Calculated properties

Within r²SCAN, the (001) surface of ruarsite (RuAsS) [P21/c] is found to have a workfunction of 5.0 eV.

Mg2Ga2SeS4 [P-3m1, No. 164] was studied in Boltzmann equation in r²SCAN+rVV10, where its r2SCAN BTE coherent share of κ_lat at 300 K equals 1.77 %, its ratio of the largest to the smallest principal lattice thermal conductivity at 300 K in r2SCAN with van der Waals interactions equals 9.01 and its average frequency-normalised phonon broadening at 300 K from r2SCAN including dispersion interactions equals 1.5 %.

Within r²SCAN, Y2Ni4ZnSi3(112) [P-4m2, No. 115] (NM calculation) is found to have a workfunction of 4.1 eV.

Within r²SCAN+rVV10, MgGeN2 [I-42d, No. 122] is found to have a formation enthalpy of -0.8 eV/atom.

TlGaTe2 [I4/mcm, No. 140] (element: Tl) was studied in r²SCAN, harmonic, where its single-axis r.m.s. atomic displacement √⟨u²⟩ of Tl at T = 298 K (r2SCAN meta-GGA) equals 0.253 Å.

KSrAg2Te4 [Cc, No. 9] was studied in HSE, where its calculated minimum direct band gap equals 0.13 eV, its ρ_calc equals 5.77 g/cc and its decomposition energy ΔE_d (compound minus competing phases) equals -9 meV per atom.

Within r²SCAN with the gap of HSE06, with independent particles, CdBeGe2N4 [I-4, No. 82] is found to have a film k at 193 nm of 0.62 and a Re(ñ) of the film at 193 nm of 2.80.

Within HSE, ScInS3 [Cmc21, No. 36] is found to have a formation enthalpy of -1.4 eV/atom.

Within rev-vdW-DF2, Ga5As3Te3 [Pmm2, No. 25] is found to have a formation enthalpy of -0.3 eV/atom.

Within HSE, AgAlSiSe4 [I-4, No. 82] is found to have a calculated minimum direct band gap of 3.42 eV.

Within r²SCAN+rVV10, harmonic, Cu3GaTe4 [Pmn21, No. 31] is found to have a lowest cell-doubling phonon frequency (r2SCAN, negative if imaginary) of 30 1/cm, a r2SCAN frequency of the highest-lying Γ phonon before the LO-TO correction of 204 1/cm, a lowest zone-centre optical mode frequency calculated with r2SCAN (negative if imaginary) of 44 1/cm, a first moment of the normalized r2SCAN phonon density of states of 132 1/cm, an E_ZPE (r2SCAN) of 24.6 meV per atom and a high-to-low edge ratio of the lowest-lying vibrational band gap at the r2SCAN level (1 if no gap opens) of 1.17.

Within r²SCAN, La2Cu2Sn [Cmmm, No. 65] is found to have a shear modulus of 23 GPa and a Young's modulus of 61 GPa.